Relaxed structures from a DFT study of Ni on Si's site at the Frank partial of vacancy type in Si (Fd-3m)

They can include metastable forms and reference structures, such as a clean host or a free molecule. Learned potentials proposed many of the starting structures, and made any amorphous part.

The defect in the dipole's cell (NiSi615), relaxed in r2SCAN:
616
Lattice="21.269 -20.057 -2.2998 19.0102 20.057 1.6686 0 0 15.3992" pbc="T T T"
Si 31.863 -7.056 -0.558
Si 34.044 -6.061 -0.587
Si 34.058 -3.672 -0.613
Si 29.603 -3.124 -0.623
Si 36.286 -2.795 -0.625
Si 18.409 -17.283 -0.355
Si 20.691 -16.525 -0.357
Si 22.989 -13.384 -0.364
Si 23.023 -11.031 -0.367
Si 29.713 -10.595 -0.448
Si 25.254 -10.156 -0.397
Si 25.291 -7.796 -0.397
Si 20.738 -7.295 -0.358
Si 27.482 -6.786 -0.437
Si 20.735 -4.987 -0.352
Si 27.522 -4.407 -0.425
Si 22.936 -4.208 -0.362
Si 18.6 -1.136 -0.366
Si 20.73 -14.176 -0.344
Si 16.175 -13.323 -0.305
Si 16.196 -10.96 -0.295
Si 18.478 -10.34 -0.33
Si 18.498 -8.021 -0.337
Si 14.019 -6.878 -0.293
Si 14.038 -4.544 -0.329
Si 16.344 -4.168 -0.344
Si 22.766 -1.927 -0.289
Si 11.758 -9.707 -0.192
Si 11.73 -7.32 -0.162
Si 24.873 -1.099 -0.215
Si 7.358 -6.046 -0.08
Si 24.868 1.169 -0.121
Si 7.393 -3.63 -0.041
Si 9.663 -2.882 -0.047
Si 2.819 -0.381 0.042
Si 27.151 1.396 0.028
Si 7.312 0.442 0.13
Si 9.548 -0.345 0.242
Si 30.74 0.364 1.038
Si 32.97 -0.432 1.18
Si 30.736 -3.886 1.309
Si 32.916 -2.871 1.3
Si 13.182 -1.365 1.276
Si 39.702 -0.38 1.301
Si 37.453 0.391 1.274
Si 30.621 2.91 1.259
Si 32.879 3.653 1.344
Si 30.722 -6.318 1.366
Si 15.46 -1.137 1.434
Si 32.911 6.075 1.398
Si 26.365 -13.253 1.535
Si 26.394 -10.877 1.523
Si 28.575 -9.876 1.482
Si 28.615 -7.485 1.475
Si 24.126 -7.133 1.536
Si 26.32 -3.852 1.524
Si 15.437 1.128 1.53
Si 28.541 7.384 1.507
Si 28.516 9.763 1.529
Si 21.847 -17.287 1.569
Si 24.109 -16.487 1.564
Si 17.311 -14.126 1.611
Si 24.135 -14.125 1.558
Si 19.588 -13.423 1.587
Si 19.62 -11.084 1.589
Si 21.875 -10.314 1.563
Si 15.107 -10.095 1.638
Si 21.898 -7.981 1.562
Si 15.107 -7.75 1.626
Si 17.397 -7.241 1.591
Si 17.421 -4.943 1.581
Si 24.13 -4.805 1.552
Si 19.64 -4.225 1.576
Si 12.968 -3.653 1.594
Si 19.614 -1.919 1.568
Si 21.756 -1.146 1.631
Si 17.546 1.948 1.606
Si 26.268 4.575 1.642
Si 26.261 6.909 1.621
Si 24.081 10.984 1.621
Si 24.095 13.345 1.627
Si 12.834 -10.647 1.711
Si 26.077 -1.564 1.714
Si 21.712 1.154 1.681
Si 17.363 4.226 1.681
Si 23.959 4.191 1.661
Si 12.777 4.421 1.74
Si 19.563 5.005 1.675
Si 19.549 7.311 1.679
Si 14.994 7.804 1.715
Si 21.787 8.041 1.661
Si 15.025 10.163 1.715
Si 21.801 10.359 1.653
Si 17.253 11.039 1.687
Si 17.282 13.392 1.682
Si 19.537 14.185 1.663
Si 19.566 16.536 1.668
Si 21.838 17.292 1.661
Si 8.413 -6.99 1.83
Si 10.658 -6.365 1.788
Si 10.663 -3.946 1.836
Si 23.855 1.92 1.781
Si 12.802 6.798 1.753
Si 10.565 10.597 1.766
Si 3.978 -3.55 1.911
Si 6.248 -2.798 1.9
Si 3.99 2.802 1.942
Si 10.693 3.148 1.933
Si 6.227 3.663 1.934
Si 6.237 6.057 1.908
Si 8.416 7.058 1.876
Si 6.195 -0.385 2.029
Si 27.694 0.141 2.017
Si 3.958 0.409 1.978
Si 10.569 0.682 2.224
Si 29.732 -0.66 2.926
Si 12.609 -0.116 3.143
Si 34.08 0.398 3.133
Si 34.05 -3.654 3.231
Si 29.597 -3.131 3.227
Si 36.283 -2.792 3.224
Si 36.317 -0.397 3.188
Si 31.861 -7.051 3.29
Si 34.04 -6.05 3.258
Si 34.018 2.813 3.26
Si 36.288 3.566 3.254
Si 29.617 3.978 3.298
Si 31.866 7.02 3.346
Si 29.712 -10.593 3.401
Si 27.482 -6.787 3.413
Si 27.515 -4.408 3.427
Si 16.458 -1.9 3.379
Si 14.227 1.584 3.45
Si 29.622 6.397 3.385
Si 18.43 -17.28 3.506
Si 20.703 -16.524 3.5
Si 20.735 -14.173 3.507
Si 22.991 -13.382 3.487
Si 16.179 -13.324 3.546
Si 23.026 -11.03 3.483
Si 18.478 -10.341 3.52
Si 25.255 -10.155 3.454
Si 18.497 -8.022 3.513
Si 25.291 -7.795 3.454
Si 20.737 -7.297 3.492
Si 20.733 -4.99 3.497
Si 14.037 -4.546 3.52
Si 16.343 -4.169 3.505
Si 22.934 -4.213 3.487
Si 18.601 -1.136 3.484
Si 18.554 1.164 3.534
Si 25.173 10.119 3.538
Si 27.444 10.681 3.472
Si 16.196 -10.961 3.555
Si 14.019 -6.881 3.556
Si 22.76 -1.933 3.56
Si 24.868 -1.111 3.634
Si 20.697 1.935 3.598
Si 27.323 3.675 3.573
Si 13.979 3.869 3.64
Si 20.663 4.241 3.594
Si 16.17 4.818 3.618
Si 22.881 4.962 3.59
Si 16.162 7.145 3.632
Si 22.889 7.26 3.583
Si 25.176 7.774 3.554
Si 18.388 7.993 3.609
Si 18.405 10.325 3.607
Si 13.884 10.879 3.647
Si 20.658 11.098 3.583
Si 13.913 13.254 3.635
Si 20.684 13.437 3.584
Si 16.138 14.133 3.61
Si 22.96 14.143 3.56
Si 16.159 16.497 3.601
Si 18.415 17.299 3.595
Si 11.76 -9.716 3.656
Si 11.729 -7.327 3.686
Si 24.842 1.155 3.731
Si 11.666 7.492 3.691
Si 11.702 9.881 3.686
Si 7.359 -6.048 3.769
Si 7.393 -3.63 3.808
Si 9.663 -2.882 3.802
Si 9.557 6.325 3.8
Si 2.818 -0.379 3.891
Si 0.57 0.393 3.866
Si 27.12 1.384 3.889
Si 7.363 2.879 3.863
Si 9.546 3.895 3.851
Si 7.313 0.443 3.979
Si 9.549 -0.345 4.091
Si 30.738 0.362 4.921
Si 32.971 -0.43 5.037
Si 13.182 -1.366 5.126
Si 37.454 0.392 5.125
Si 30.721 -6.315 5.216
Si 30.735 -3.881 5.163
Si 32.917 -2.868 5.153
Si 39.702 -0.38 5.151
Si 30.623 2.899 5.212
Si 32.884 3.652 5.209
Si 28.575 -9.875 5.332
Si 28.614 -7.484 5.326
Si 15.461 -1.137 5.283
Si 32.916 6.072 5.256
Si 28.556 7.348 5.345
Si 21.85 -17.288 5.425
Si 24.111 -16.487 5.418
Si 24.135 -14.124 5.41
Si 19.588 -13.424 5.438
Si 26.365 -13.253 5.386
Si 19.62 -11.085 5.44
Si 26.394 -10.876 5.374
Si 21.874 -10.315 5.413
Si 21.897 -7.982 5.412
Si 17.396 -7.242 5.441
Si 24.124 -7.134 5.387
Si 17.42 -4.944 5.431
Si 24.127 -4.806 5.403
Si 19.639 -4.226 5.426
Si 26.316 -3.855 5.377
Si 12.967 -3.653 5.444
Si 19.613 -1.92 5.419
Si 15.437 1.128 5.379
Si 28.523 9.739 5.373
Si 17.31 -14.127 5.464
Si 15.107 -10.096 5.488
Si 15.107 -7.751 5.475
Si 21.756 -1.149 5.482
Si 21.707 1.151 5.534
Si 17.546 1.947 5.455
Si 17.37 4.226 5.532
Si 23.957 4.186 5.518
Si 26.262 4.566 5.509
Si 19.573 5.004 5.526
Si 26.269 6.9 5.47
Si 19.551 7.31 5.529
Si 21.789 8.038 5.511
Si 21.803 10.357 5.503
Si 17.252 11.04 5.536
Si 24.083 10.979 5.471
Si 24.096 13.342 5.477
Si 17.283 13.392 5.531
Si 19.537 14.186 5.512
Si 19.565 16.537 5.517
Si 21.837 17.293 5.51
Si 12.834 -10.648 5.563
Si 10.658 -6.366 5.635
Si 26.073 -1.567 5.566
Si 23.849 1.916 5.639
Si 12.776 4.42 5.589
Si 12.802 6.797 5.603
Si 14.993 7.803 5.565
Si 15.025 10.161 5.565
Si 10.564 10.6 5.616
Si 8.414 -6.995 5.675
Si 10.663 -3.947 5.685
Si 6.248 -2.797 5.749
Si 8.415 7.059 5.726
Si 3.978 -3.55 5.759
Si 3.957 0.41 5.827
Si 3.986 2.803 5.791
Si 10.693 3.147 5.782
Si 6.224 3.664 5.783
Si 6.236 6.058 5.758
Si 6.195 -0.385 5.878
Si 27.69 0.136 5.874
Si 10.569 0.682 6.073
Si 29.726 -0.664 6.799
Si 36.318 -0.399 7.039
Si 12.609 -0.116 6.993
Si 34.081 0.397 6.991
Si 31.863 -7.054 7.138
Si 34.041 -6.052 7.107
Si 34.051 -3.656 7.081
Si 29.595 -3.135 7.086
Si 36.284 -2.793 7.074
Si 34.022 2.81 7.121
Si 36.29 3.564 7.109
Si 16.457 -1.899 7.229
Si 29.627 3.973 7.236
Si 31.867 7.018 7.202
Si 22.989 -13.384 7.338
Si 23.023 -11.032 7.334
Si 29.713 -10.594 7.25
Si 25.253 -10.157 7.304
Si 25.289 -7.797 7.304
Si 20.736 -7.298 7.342
Si 27.48 -6.79 7.265
Si 20.731 -4.991 7.347
Si 27.512 -4.41 7.279
Si 22.932 -4.214 7.338
Si 18.6 -1.136 7.335
Si 14.229 1.584 7.299
Si 29.624 6.392 7.252
Si 27.447 10.673 7.314
Si 18.416 -17.283 7.365
Si 20.696 -16.526 7.356
Si 20.731 -14.176 7.359
Si 16.174 -13.326 7.398
Si 16.194 -10.962 7.405
Si 18.476 -10.342 7.37
Si 18.496 -8.023 7.363
Si 14.018 -6.88 7.405
Si 14.037 -4.545 7.37
Si 16.343 -4.169 7.355
Si 22.76 -1.934 7.412
Si 18.55 1.164 7.385
Si 20.692 1.935 7.449
Si 27.328 3.667 7.442
Si 20.67 4.241 7.449
Si 22.893 7.257 7.433
Si 25.182 7.769 7.402
Si 25.176 10.115 7.387
Si 20.658 11.098 7.431
Si 20.684 13.437 7.432
Si 22.96 14.143 7.408
Si 16.158 16.498 7.449
Si 18.415 17.299 7.444
Si 11.758 -9.71 7.503
Si 11.728 -7.322 7.535
Si 24.869 -1.113 7.49
Si 13.978 3.868 7.488
Si 16.169 4.817 7.464
Si 22.893 4.959 7.451
Si 16.162 7.143 7.481
Si 11.665 7.492 7.539
Si 18.388 7.993 7.457
Si 11.703 9.882 7.533
Si 18.405 10.325 7.456
Si 13.883 10.883 7.493
Si 13.91 13.26 7.48
Si 16.137 14.134 7.458
Si 7.359 -6.047 7.614
Si 24.846 1.152 7.585
Si 9.557 6.325 7.649
Si 7.393 -3.63 7.656
Si 9.663 -2.882 7.651
Si 2.82 -0.38 7.74
Si 0.572 0.392 7.714
Si 7.362 2.878 7.711
Si 9.546 3.895 7.699
Si 7.312 0.442 7.829
Si 27.125 1.376 7.753
Si 9.548 -0.345 7.941
Si 30.738 0.357 8.796
Si 32.971 -0.438 8.892
Si 30.739 -3.894 9.013
Si 32.919 -2.876 9.004
Si 13.182 -1.365 8.976
Si 39.706 -0.381 8.999
Si 37.459 0.391 8.973
Si 30.724 -6.323 9.064
Si 15.46 -1.137 9.133
Si 32.885 3.644 9.073
Si 32.91 6.069 9.115
Si 26.365 -13.254 9.235
Si 26.395 -10.877 9.223
Si 28.576 -9.877 9.182
Si 28.615 -7.487 9.176
Si 24.123 -7.136 9.237
Si 26.316 -3.855 9.23
Si 15.436 1.128 9.23
Si 30.63 2.892 9.164
Si 28.554 7.36 9.197
Si 28.521 9.748 9.223
Si 21.854 -17.289 9.273
Si 24.114 -16.488 9.267
Si 17.298 -14.135 9.316
Si 24.136 -14.125 9.259
Si 19.581 -13.43 9.289
Si 19.614 -11.089 9.29
Si 21.871 -10.318 9.263
Si 15.105 -10.094 9.337
Si 21.895 -7.984 9.262
Si 15.106 -7.748 9.325
Si 17.396 -7.242 9.29
Si 17.42 -4.943 9.281
Si 24.126 -4.808 9.253
Si 19.639 -4.226 9.276
Si 12.968 -3.652 9.293
Si 19.613 -1.92 9.269
Si 21.756 -1.148 9.333
Si 17.546 1.948 9.307
Si 26.27 6.9 9.326
Si 24.082 10.982 9.317
Si 24.096 13.344 9.324
Si 12.83 -10.637 9.411
Si 26.082 -1.567 9.42
Si 21.706 1.153 9.383
Si 17.365 4.226 9.38
Si 23.978 4.185 9.382
Si 12.776 4.42 9.437
Si 26.296 4.564 9.381
Si 19.566 5.004 9.371
Si 19.551 7.311 9.377
Si 14.993 7.802 9.412
Si 21.788 8.04 9.358
Si 15.026 10.161 9.411
Si 21.802 10.358 9.35
Si 17.253 11.04 9.384
Si 17.283 13.392 9.379
Si 19.537 14.186 9.361
Si 19.566 16.536 9.366
Si 21.838 17.293 9.359
Si 8.412 -6.987 9.523
Si 10.658 -6.364 9.485
Si 10.663 -3.945 9.535
Si 23.849 1.916 9.489
Si 12.802 6.798 9.451
Si 10.565 10.598 9.464
Si 3.978 -3.55 9.609
Si 6.248 -2.799 9.598
Si 3.99 2.802 9.642
Si 10.692 3.147 9.631
Si 6.227 3.663 9.633
Si 6.237 6.058 9.608
Si 8.416 7.058 9.575
Si 6.195 -0.386 9.728
Si 27.716 0.125 9.734
Si 3.958 0.409 9.678
Si 10.568 0.682 9.923
Si 29.748 -0.695 10.672
Si 12.608 -0.116 10.843
Si 34.086 0.381 10.843
Si 34.061 -3.675 10.924
Si 29.598 -3.151 10.932
Si 36.288 -2.796 10.923
Si 36.324 -0.401 10.885
Si 31.864 -7.057 10.989
Si 34.045 -6.064 10.952
Si 33.977 2.793 11.001
Si 36.265 3.557 10.974
Si 29.713 -10.595 11.1
Si 27.481 -6.793 11.115
Si 27.514 -4.416 11.129
Si 16.457 -1.899 11.079
Si 14.227 1.584 11.149
Si 29.607 6.412 11.115
Si 31.857 7.033 11.052
Si 18.428 -17.285 11.206
Si 20.704 -16.526 11.2
Si 20.732 -14.176 11.207
Si 22.99 -13.384 11.187
Si 16.153 -13.343 11.246
Si 23.023 -11.032 11.183
Si 18.468 -10.351 11.219
Si 25.253 -10.158 11.154
Si 18.49 -8.028 11.213
Si 25.289 -7.798 11.154
Si 20.732 -7.301 11.192
Si 20.73 -4.993 11.197
Si 14.037 -4.543 11.22
Si 16.344 -4.168 11.205
Si 22.931 -4.214 11.188
Si 18.6 -1.136 11.185
Si 18.552 1.164 11.236
Si 25.172 10.122 11.235
Si 27.442 10.685 11.16
Si 16.179 -10.971 11.255
Si 14.019 -6.877 11.256
Si 22.762 -1.933 11.261
Si 24.871 -1.109 11.338
Si 20.695 1.936 11.3
Si 27.366 3.678 11.342
Si 13.977 3.869 11.338
Si 29.702 4.005 11.258
Si 20.659 4.241 11.293
Si 16.168 4.818 11.314
Si 22.878 4.965 11.29
Si 16.161 7.145 11.33
Si 22.888 7.263 11.28
Si 25.176 7.777 11.25
Si 18.387 7.994 11.306
Si 18.405 10.326 11.305
Si 13.885 10.878 11.34
Si 20.658 11.098 11.28
Si 13.914 13.252 11.326
Si 20.684 13.437 11.281
Si 16.139 14.132 11.307
Si 22.96 14.143 11.257
Si 16.161 16.496 11.298
Si 18.417 17.298 11.293
Si 11.758 -9.705 11.355
Si 11.729 -7.318 11.386
Si 24.854 1.157 11.429
Si 11.666 7.492 11.389
Si 11.703 9.881 11.382
Si 7.358 -6.046 11.466
Si 7.392 -3.63 11.507
Si 9.662 -2.882 11.502
Si 9.547 3.894 11.55
Si 9.558 6.325 11.499
Si 2.82 -0.381 11.591
Si 0.572 0.391 11.565
Si 27.133 1.386 11.594
Si 7.364 2.878 11.562
Si 7.312 0.442 11.679
Si 9.548 -0.345 11.791
Si 30.824 0.419 12.583
Si 32.982 -0.503 12.728
Si 32.938 -2.911 12.849
Si 13.182 -1.364 12.826
Si 37.456 0.388 12.825
Si 30.724 -6.325 12.916
Si 30.742 -3.9 12.865
Si 39.704 -0.382 12.851
Si 32.693 3.622 12.899
Si 28.576 -9.879 13.032
Si 28.616 -7.49 13.026
Si 15.46 -1.137 12.983
Ni 30.546 2.8 12.99
Si 32.868 6.049 12.958
Si 28.544 7.395 13.048
Si 21.854 -17.289 13.122
Si 24.114 -16.488 13.116
Si 24.136 -14.126 13.109
Si 19.581 -13.429 13.135
Si 26.365 -13.254 13.085
Si 19.614 -11.089 13.138
Si 26.395 -10.878 13.073
Si 21.87 -10.317 13.112
Si 21.895 -7.984 13.112
Si 17.397 -7.24 13.141
Si 24.123 -7.135 13.086
Si 17.421 -4.942 13.131
Si 24.128 -4.807 13.102
Si 19.64 -4.225 13.126
Si 26.317 -3.852 13.078
Si 12.968 -3.652 13.144
Si 19.614 -1.919 13.118
Si 15.436 1.129 13.08
Si 28.513 9.772 13.073
Si 17.297 -14.134 13.158
Si 15.107 -10.091 13.189
Si 15.107 -7.746 13.175
Si 21.757 -1.147 13.181
Si 21.712 1.153 13.233
Si 17.545 1.949 13.156
Si 17.364 4.227 13.229
Si 23.943 4.191 13.219
Si 26.247 4.581 13.217
Si 19.565 5.006 13.221
Si 26.262 6.916 13.173
Si 19.549 7.312 13.227
Si 21.786 8.041 13.208
Si 21.801 10.359 13.201
Si 17.253 11.039 13.235
Si 24.081 10.983 13.168
Si 24.095 13.345 13.175
Si 17.283 13.392 13.23
Si 19.537 14.185 13.211
Si 19.566 16.536 13.216
Si 21.838 17.292 13.21
Si 12.833 -10.633 13.263
Si 10.658 -6.363 13.338
Si 26.084 -1.562 13.266
Si 23.856 1.919 13.335
Si 12.776 4.421 13.288
Si 12.802 6.798 13.302
Si 14.993 7.804 13.263
Si 15.025 10.163 13.263
Si 10.566 10.596 13.314
Si 8.412 -6.985 13.377
Si 10.663 -3.945 13.385
Si 6.248 -2.799 13.449
Si 8.417 7.057 13.425
Si 3.978 -3.55 13.46
Si 3.958 0.408 13.528
Si 3.99 2.802 13.492
Si 10.693 3.148 13.481
Si 6.227 3.663 13.483
Si 6.237 6.057 13.458
Si 6.196 -0.386 13.578
Si 27.721 0.131 13.563
Si 10.568 0.682 13.773
Si 29.779 -0.653 14.432
Si 36.316 -0.399 14.738
Si 12.608 -0.116 14.693
Si 34.076 0.381 14.669
Si 29.663 4.076 14.715
Si 33.962 2.796 14.778
Si 36.258 3.559 14.785
Si 16.457 -1.899 14.929
Si 31.855 7.038 14.898
Si 14.227 1.584 15
Si 29.597 6.448 14.956
Si 27.441 10.688 15.019
Si 18.552 1.164 15.085
Si 20.694 1.936 15.148
Si 27.366 3.694 15.111
Si 20.655 4.242 15.145
Si 22.872 4.966 15.143
Si 22.887 7.264 15.131
Si 25.173 7.781 15.101
Si 25.17 10.125 15.088
Si 20.657 11.099 15.131
Si 20.684 13.438 15.132
Si 22.96 14.143 15.109
Si 16.16 16.495 15.149
Si 18.416 17.297 15.144
Si 13.977 3.869 15.189
Si 16.168 4.819 15.165
Si 16.161 7.145 15.181
Si 11.666 7.492 15.24
Si 18.387 7.994 15.157
Si 11.703 9.881 15.234
Si 18.404 10.326 15.156
Si 13.884 10.881 15.194
Si 13.912 13.256 15.181
Si 16.138 14.132 15.158
Si 9.558 6.325 15.349
Si 0.571 0.391 15.416
Si 7.364 2.878 15.412
Si 9.547 3.895 15.4
